Computed values

Calculations on perovskite SrZrO3:In,Ta (1 In_Zr + 1 Ta_Zr per 8 f.u.) (lowest arrangement found, stress-free, space group P-1, pseudocubic axes a ≤ b ≤ c) with PBEsol on r²SCAN+rVV10 geometries (remark: not checked against measurements) yield an average a-axis dynamical effective charge of tantalum of 7.15 e, a mean Born effective charge Z*bb of Ta of 7.08 e, a mean Ta Born charge Z* parallel to the c axis of 6.55 e, an average a-axis dynamical effective charge of indium of 3.74 e, a mean Born effective charge Z*bb of In of 3.77 e and a mean In Born charge Z* parallel to the c axis of 3.94 e.